First-principles data

- hydroxylated monoclinic HfO2(-111), with 2.3 terminal OH and 2.3 bridging OH per nm², Cl atom (bonded to Si; accepting an H bond from O) of intact adsorbed SiCl4, coverage 0.76 per nm²: HSE06 ΔSCF on r2SCAN+rVV10 geometries (remark: not checked against measurements; at best metastable, as a reacted form is lower) chemical shift ΔEb of the chlorine 2p3/2 binding energy relative to chlorine bonded to silicon in SiCl4 vapour -2.51 eV